Simulation summary

IrRhNi2Al4, (11-20) surface slab, ~8 Å slab cut parallel to {110} of the cubic parent structure, with Ag occupying the outermost Al sites by HSE06 -> vacuum work function 4.7 eV
MgTiIrPt (I-4m2), (100) surface, 10.3 Å film by r2SCAN+SOC -> vacuum work function 4.5 eV
RhSnTe (P21/c), (001) facet, 12.0-Å-thick slab by r2SCAN+rVV10 -> vacuum work function 4.6 eV
V6Mo (C2/m), (100) surface, 13.3 Å film by r2SCAN -> vacuum work function 4.0 eV